Relaxed structures from a DFT study of the reaction AlHMe2 → AlMe2* + H* (dissociative adsorption) on bare Cu(111)

They can include metastable forms and reference structures, such as a clean host or a free molecule. Learned potentials proposed many of the starting structures, and made any amorphous part.

A slab (AlC2Cu64H7), relaxed in r2SCAN+rVV10 with the first 32 atoms held:
74
Lattice="10.07 0 0 -5.035 8.7209 0 0 0 25" pbc="T T F"
Cu 0 1.454 6
Cu 2.518 1.454 6
Cu 5.035 1.454 6
Cu 7.553 1.454 6
Cu -1.259 3.634 6
Cu 1.259 3.634 6
Cu 3.776 3.634 6
Cu 6.294 3.634 6
Cu -2.517 5.814 6
Cu 0 5.814 6
Cu 2.517 5.814 6
Cu 5.035 5.814 6
Cu -3.776 7.994 6
Cu -1.259 7.994 6
Cu 1.259 7.994 6
Cu 3.776 7.994 6
Cu 1.259 0.727 8.056
Cu 3.776 0.727 8.056
Cu 6.294 0.727 8.056
Cu 8.811 0.727 8.056
Cu 0 2.907 8.056
Cu 2.517 2.907 8.056
Cu 5.035 2.907 8.056
Cu 7.552 2.907 8.056
Cu -1.259 5.087 8.056
Cu 1.259 5.087 8.056
Cu 3.776 5.087 8.056
Cu 6.294 5.087 8.056
Cu -2.518 7.267 8.056
Cu 0 7.267 8.056
Cu 2.518 7.267 8.056
Cu 5.035 7.267 8.056
Cu 2.508 0.002 10.102
Cu 5.028 0.007 10.099
Cu 7.543 0.007 10.099
Cu 10.064 0.001 10.101
Cu 1.251 2.186 10.098
Cu 3.772 2.186 10.104
Cu 6.286 2.193 10.112
Cu 8.799 2.184 10.104
Cu -0.009 4.368 10.095
Cu 2.511 4.367 10.096
Cu 5.04 4.357 10.119
Cu 7.534 4.359 10.118
Cu -1.27 6.545 10.101
Cu 1.251 6.548 10.09
Cu 3.771 6.544 10.097
Cu 6.286 6.547 10.088
Cu 5.012 1.443 12.137
Cu 7.555 1.443 12.139
Cu -0.003 1.455 12.137
Cu 2.503 1.457 12.138
Cu -1.241 3.637 12.121
Cu 1.25 3.641 12.137
Cu 3.742 3.639 12.125
Cu -2.538 5.844 12.145
Cu -0.007 5.824 12.122
Cu 2.503 5.825 12.123
Cu 5.031 5.845 12.135
Cu -3.787 8.003 12.149
Cu -1.268 8.004 12.136
Cu 1.249 7.995 12.133
Cu 3.764 8.003 12.132
Cu 6.286 3.612 12.217
H 6.335 3.228 13.757
Al 6.236 4.977 14.315
H -1.245 5.122 14.792
H 3.719 4.587 14.893
H 4.159 6.269 15.179
C 4.52 5.239 15.252
C -2.176 5.42 15.282
H -2.115 6.494 15.482
H -2.216 4.907 16.252
H 4.676 5.023 16.317

A slab (AlC2Cu64H7), relaxed in r2SCAN+rVV10 with the first 32 atoms held:
74
Lattice="10.07 0 0 -5.035 8.7209 0 0 0 25" pbc="T T F"
Cu 0 1.454 6
Cu 2.518 1.454 6
Cu 5.035 1.454 6
Cu 7.552 1.454 6
Cu -1.259 3.634 6
Cu 1.259 3.634 6
Cu 3.776 3.634 6
Cu 6.294 3.634 6
Cu -2.518 5.814 6
Cu 0 5.814 6
Cu 2.518 5.814 6
Cu 5.035 5.814 6
Cu -3.776 7.994 6
Cu -1.259 7.994 6
Cu 1.259 7.994 6
Cu 3.776 7.994 6
Cu 1.259 0.727 8.056
Cu 3.776 0.727 8.056
Cu 6.294 0.727 8.056
Cu 8.811 0.727 8.056
Cu 0 2.907 8.056
Cu 2.518 2.907 8.056
Cu 5.035 2.907 8.056
Cu 7.552 2.907 8.056
Cu -1.259 5.087 8.056
Cu 1.259 5.087 8.056
Cu 3.776 5.087 8.056
Cu 6.294 5.087 8.056
Cu -2.518 7.267 8.056
Cu 0 7.267 8.056
Cu 2.518 7.267 8.056
Cu 5.035 7.267 8.056
Cu 2.511 0.007 10.102
Cu 5.026 0.007 10.1
Cu 7.541 0.004 10.095
Cu 10.062 0.004 10.099
Cu 1.254 2.184 10.103
Cu 3.766 2.183 10.088
Cu 6.287 2.198 10.118
Cu 8.801 2.189 10.105
Cu -0.01 4.366 10.099
Cu 2.513 4.362 10.1
Cu 5.039 4.359 10.119
Cu 7.539 4.362 10.111
Cu -1.267 6.543 10.1
Cu 1.249 6.544 10.09
Cu 3.767 6.542 10.096
Cu 6.288 6.541 10.105
Cu 7.556 1.437 12.122
Cu -0.005 1.456 12.138
Cu 2.505 1.457 12.15
Cu 5.001 1.456 12.14
Cu -1.247 3.636 12.139
Cu 1.246 3.639 12.133
Cu 3.751 3.619 12.141
Cu -2.519 5.839 12.14
Cu -0.005 5.822 12.134
Cu 2.502 5.82 12.123
Cu 5.013 5.843 12.124
Cu -3.787 8.006 12.138
Cu -1.271 7.997 12.137
Cu 1.247 7.994 12.123
Cu 3.765 7.999 12.136
Cu 6.309 3.655 12.214
H 6.654 3.86 13.75
Al 5.144 2.973 14.317
H 6.568 0.837 14.848
H 3.951 5.256 14.823
H 4.887 0.61 15.326
C 5.698 1.342 15.274
H 2.955 3.894 15.332
C 3.984 4.256 15.263
H 5.948 1.624 16.305
H 4.364 4.357 16.288

A slab (AlC2Cu64H7), relaxed in r2SCAN+rVV10 with the first 32 atoms held:
74
Lattice="10.07 0 0 -5.035 8.7209 0 0 0 25" pbc="T T F"
Cu 0 1.454 6
Cu 2.518 1.454 6
Cu 5.035 1.454 6
Cu 7.553 1.454 6
Cu -1.259 3.634 6
Cu 1.259 3.634 6
Cu 3.776 3.634 6
Cu 6.294 3.634 6
Cu -2.517 5.814 6
Cu 0 5.814 6
Cu 2.517 5.814 6
Cu 5.035 5.814 6
Cu -3.776 7.994 6
Cu -1.259 7.994 6
Cu 1.259 7.994 6
Cu 3.776 7.994 6
Cu 1.259 0.727 8.056
Cu 3.776 0.727 8.056
Cu 6.294 0.727 8.056
Cu 8.811 0.727 8.056
Cu 0 2.907 8.056
Cu 2.517 2.907 8.056
Cu 5.035 2.907 8.056
Cu 7.552 2.907 8.056
Cu -1.259 5.087 8.056
Cu 1.259 5.087 8.056
Cu 3.776 5.087 8.056
Cu 6.294 5.087 8.056
Cu -2.518 7.267 8.056
Cu 0 7.267 8.056
Cu 2.518 7.267 8.056
Cu 5.035 7.267 8.056
Cu -0.007 0.01 10.106
Cu 2.51 0.005 10.098
Cu 5.027 0.006 10.097
Cu 7.544 0.014 10.104
Cu 1.249 2.185 10.102
Cu 3.771 2.196 10.115
Cu 6.283 2.194 10.108
Cu 8.806 2.179 10.08
Cu -0.013 4.363 10.096
Cu 2.521 4.362 10.114
Cu 5.034 4.36 10.082
Cu 7.532 4.364 10.102
Cu -1.266 6.543 10.098
Cu 1.253 6.544 10.091
Cu 3.775 6.535 10.107
Cu 6.277 6.538 10.114
Cu 5.023 1.437 12.137
Cu 2.506 1.462 12.135
Cu -1.267 3.626 12.131
Cu 1.248 3.639 12.137
Cu -2.508 5.833 12.13
Cu -0.007 5.817 12.13
Cu 2.49 5.83 12.133
Cu -3.787 8.003 12.136
Cu -1.27 8.001 12.136
Cu 1.248 7.996 12.124
Cu 3.772 7.996 12.121
Cu -0.012 1.467 12.155
Cu 7.547 1.474 12.156
Cu 3.772 3.644 12.187
Cu 6.285 3.63 12.221
Cu 5.024 5.813 12.18
H 5.036 4.367 13.139
Al 7.727 2.904 14.306
H 7.397 0.303 14.729
H -2.29 5.451 14.916
C 7.516 1.221 15.307
C -2.099 4.503 15.423
H -1.066 4.531 15.789
H 8.394 1.096 15.952
H 6.642 1.32 15.962
H 7.316 4.442 16.299

A slab (AlC2Cu64H7), relaxed in r2SCAN+rVV10 with the first 32 atoms held:
74
Lattice="10.07 0 0 -5.035 8.7209 0 0 0 25" pbc="T T F"
Cu 0 1.454 6
Cu 2.518 1.454 6
Cu 5.035 1.454 6
Cu 7.553 1.454 6
Cu -1.259 3.634 6
Cu 1.259 3.634 6
Cu 3.776 3.634 6
Cu 6.294 3.634 6
Cu -2.517 5.814 6
Cu 0 5.814 6
Cu 2.517 5.814 6
Cu 5.035 5.814 6
Cu -3.776 7.994 6
Cu -1.259 7.994 6
Cu 1.259 7.994 6
Cu 3.776 7.994 6
Cu 1.259 0.727 8.056
Cu 3.776 0.727 8.056
Cu 6.294 0.727 8.056
Cu 8.811 0.727 8.056
Cu 0 2.907 8.056
Cu 2.517 2.907 8.056
Cu 5.035 2.907 8.056
Cu 7.552 2.907 8.056
Cu -1.259 5.087 8.056
Cu 1.259 5.087 8.056
Cu 3.776 5.087 8.056
Cu 6.294 5.087 8.056
Cu -2.518 7.267 8.056
Cu 0 7.267 8.056
Cu 2.518 7.267 8.056
Cu 5.035 7.267 8.056
Cu 2.51 0.005 10.099
Cu 5.027 0.007 10.097
Cu 7.546 0.015 10.106
Cu 10.061 0.009 10.106
Cu 1.247 2.186 10.104
Cu 3.768 2.197 10.114
Cu 6.283 2.195 10.109
Cu 8.808 2.179 10.081
Cu -0.012 4.363 10.098
Cu 2.52 4.361 10.114
Cu 5.034 4.362 10.083
Cu 7.532 4.365 10.103
Cu -1.266 6.544 10.1
Cu 1.255 6.543 10.091
Cu 3.774 6.535 10.11
Cu 6.276 6.537 10.116
Cu 5.021 1.436 12.133
Cu 2.504 1.462 12.137
Cu -1.268 3.626 12.134
Cu 1.249 3.639 12.138
Cu -2.508 5.834 12.131
Cu -0.006 5.818 12.129
Cu 2.49 5.831 12.136
Cu -3.789 8.003 12.137
Cu -1.271 8.002 12.138
Cu 1.25 7.996 12.124
Cu 3.77 7.998 12.128
Cu -0.015 1.465 12.159
Cu 7.548 1.476 12.159
Cu 3.772 3.644 12.192
Cu 6.284 3.634 12.222
Cu 5.024 5.813 12.184
H 5.046 4.361 13.15
Al 7.69 2.917 14.308
H 6.95 0.417 14.776
H -1.936 5.443 14.852
C 7.25 1.3 15.344
C -1.897 4.492 15.386
H -0.875 4.373 15.765
H 8.119 1.023 15.954
H 6.433 1.545 16.034
H -2.562 4.557 16.255

A slab (AlC2Cu64H7), relaxed in r2SCAN+rVV10 with the first 32 atoms held:
74
Lattice="10.07 0 0 -5.035 8.7209 0 0 0 25" pbc="T T F"
Cu 0 1.454 6
Cu 2.518 1.454 6
Cu 5.035 1.454 6
Cu 7.553 1.454 6
Cu -1.259 3.634 6
Cu 1.259 3.634 6
Cu 3.776 3.634 6
Cu 6.294 3.634 6
Cu -2.517 5.814 6
Cu 0 5.814 6
Cu 2.517 5.814 6
Cu 5.035 5.814 6
Cu -3.776 7.994 6
Cu -1.259 7.994 6
Cu 1.259 7.994 6
Cu 3.776 7.994 6
Cu 1.259 0.727 8.056
Cu 3.776 0.727 8.056
Cu 6.294 0.727 8.056
Cu 8.811 0.727 8.056
Cu 0 2.907 8.056
Cu 2.517 2.907 8.056
Cu 5.035 2.907 8.056
Cu 7.552 2.907 8.056
Cu -1.259 5.087 8.056
Cu 1.259 5.087 8.056
Cu 3.776 5.087 8.056
Cu 6.294 5.087 8.056
Cu -2.518 7.267 8.056
Cu 0 7.267 8.056
Cu 2.518 7.267 8.056
Cu 5.035 7.267 8.056
Cu 2.51 0.004 10.098
Cu 5.039 0 10.115
Cu 7.546 0.013 10.085
Cu 1.25 2.186 10.096
Cu 3.77 2.187 10.099
Cu 6.294 2.173 10.105
Cu 8.797 2.176 10.11
Cu -2.522 4.37 10.078
Cu -0.016 4.362 10.104
Cu 2.509 4.371 10.089
Cu 5.033 4.363 10.096
Cu -1.27 6.543 10.107
Cu 6.289 6.541 10.105
Cu 1.255 6.557 10.112
Cu 3.765 6.557 10.113
Cu 5.016 8.72 10.113
Cu 0.013 1.467 12.129
Cu 2.508 1.458 12.135
Cu 5.004 1.47 12.13
Cu 1.252 3.643 12.122
Cu 3.764 3.645 12.125
Cu 6.293 3.647 12.123
Cu -0.009 5.827 12.131
Cu 2.507 5.801 12.136
Cu 5.025 5.822 12.133
Cu -3.785 7.995 12.135
Cu -1.27 7.997 12.135
Cu 7.544 1.473 12.239
Cu -1.282 3.639 12.154
Cu -2.53 5.809 12.162
Cu 1.255 8.008 12.188
Cu 3.76 8.006 12.188
H 7.541 0.018 13.149
Al 7.451 3.182 14.307
H -0.042 3.555 14.786
H 5.054 2.339 14.932
C -0.98 3.523 15.342
C 5.802 3.005 15.368
H 5.33 3.989 15.471
H -1.096 4.486 15.853
H -0.888 2.751 16.115
H 6.042 2.645 16.374

A slab (AlC2Cu64H7), relaxed in r2SCAN+rVV10 with the first 32 atoms held:
74
Lattice="10.07 0 0 -5.035 8.7209 0 0 0 25" pbc="T T F"
Cu 0 1.454 6
Cu 2.518 1.454 6
Cu 5.035 1.454 6
Cu 7.552 1.454 6
Cu -1.259 3.634 6
Cu 1.259 3.634 6
Cu 3.776 3.634 6
Cu 6.294 3.634 6
Cu -2.518 5.814 6
Cu 0 5.814 6
Cu 2.518 5.814 6
Cu 5.035 5.814 6
Cu -3.776 7.994 6
Cu -1.259 7.994 6
Cu 1.259 7.994 6
Cu 3.776 7.994 6
Cu 1.259 0.727 8.056
Cu 3.776 0.727 8.056
Cu 6.294 0.727 8.056
Cu 8.811 0.727 8.056
Cu 0 2.907 8.056
Cu 2.518 2.907 8.056
Cu 5.035 2.907 8.056
Cu 7.552 2.907 8.056
Cu -1.259 5.087 8.056
Cu 1.259 5.087 8.056
Cu 3.776 5.087 8.056
Cu 6.294 5.087 8.056
Cu -2.518 7.267 8.056
Cu 0 7.267 8.056
Cu 2.518 7.267 8.056
Cu 5.035 7.267 8.056
Cu 2.513 0.002 10.093
Cu 5.03 0.003 10.097
Cu 7.543 0.024 10.117
Cu 10.059 0.001 10.095
Cu 1.252 2.188 10.095
Cu 3.769 2.192 10.102
Cu 6.285 2.187 10.095
Cu 8.804 2.184 10.092
Cu -0.026 4.358 10.112
Cu 2.514 4.368 10.096
Cu 5.047 4.352 10.09
Cu 7.539 4.365 10.097
Cu -1.263 6.544 10.097
Cu 1.259 6.541 10.101
Cu 3.765 6.543 10.088
Cu 6.28 6.541 10.098
Cu 0.005 1.449 12.122
Cu 5.011 1.442 12.125
Cu 2.504 1.456 12.121
Cu 1.248 3.641 12.118
Cu 3.776 3.65 12.148
Cu -2.521 5.842 12.12
Cu -0.006 5.819 12.131
Cu 5.014 5.81 12.126
Cu -3.788 8.002 12.124
Cu -1.268 7.999 12.133
Cu 1.251 7.997 12.131
Cu 3.767 7.995 12.126
Cu 7.544 1.462 12.181
Cu -1.271 3.636 12.177
Cu 6.27 3.641 12.214
Cu 2.515 5.82 12.158
H 7.531 2.923 13.124
Al 4.902 4.514 14.308
H 2.988 2.756 14.794
H -2.98 5.643 15.073
H 5.767 6.791 15.159
C 3.783 3.268 15.339
C 6.034 5.747 15.344
H 4.439 2.497 15.758
H 3.33 3.806 16.179
H 5.935 5.552 16.417
